At the DFT-HSE06 level, substitutional Co on the Ga site in GaP (q = -1, spin state 2S = 3) (remark: its small supercell probably lowers the symmetry) shows a radial distance R of the 4 nearest P atoms from Co of 2.33 Å and a k_stretch(Co–P) for the 4 nearest P atoms of 5.8 eV/Å².